Simulation summary

rearranged fluorinated m-HfO₂(1̄11) with surface F, after 2.3 O/nm² are each replaced by 2 F (1.31 nm² cell) was studied in r²SCAN+rVV10 (remark: a rebuilt layer, which a real surface needn't reach), where its Bader charge before modification (mean), lifted surface Hf bonded to 2 added F equals 2.77 e and its ⟨q_Bader⟩ after modification, lifted surface Hf bonded to 2 added F equals 2.87 e.